Simulation summary

When the AsAu3Ca2(111) surface (space group #64) is calculated with r²SCAN, the surface energy is 0.61 J/m2.